Computed values

| Formula | Space group | System | Method | Workfunction [eV] |
|---|---|---|---|---|
| PtCu5 | C2/m | (100) surface, 5.2 Å film | PBEsol | 4.64 |
| (100)-oriented AuCoGe2 surface | Pmn21 | film thickness 3.6 Å | PBE | 4.46 |
| (11-20)-oriented Al3NiPt surface | P3m1 | film thickness 8.2 Å | PBEsol | 4.76 |
| Pt2GeSi | P21/m | (010) surface, 7.3 Å film | r2SCAN | 4.80 |